compound & system & method & remark & result \\
\hline
Langmuir–Hinshelwood step MoBr$_4$* + AlH$_2$* → AlH$_2$Br* + MoBr$_3$* on Mo(110) & - & harmonic transition-state theory on rev-vdW-DF2 & this method missed its lab check on barriers; the barrier may be far too high, as the path may not begin at the reactant's lowest pose; only an estimate, as no saddle converged; a reactant or product has no intact minimum & log10(k$_f$/s⁻¹) at 200 °C, per site at unit coverages 8.7; log10(k$_f$/s⁻¹) at 300 °C, per site at unit coverages 9.3; log10(k$_f$/s⁻¹) at 400 °C, per site at unit coverages 9.8 \\
surface reaction H$_2$O(ad) → OH(ad) + H(ad) on ethylbenzene-modified Ru(0001) (1.3 molecules nm⁻²) & 1.59 nm² cell, PhEt: ethylbenzene & harmonic transition-state theory on optB88-vdW//rev-vdW-DF2 & the same calculation in rev-vdW-DF2 missed its lab check on clean surfaces' barriers & log10(k$_1$/s⁻¹), forward step, T = 200 °C 8.0; log10(k$_1$/s⁻¹), forward step, T = 300 °C 8.8; log10(k$_1$/s⁻¹), forward step, T = 400 °C 9.4; log10 of the reverse rate constant in s⁻¹ at 300 °C, per site at unit coverages 4.4 \\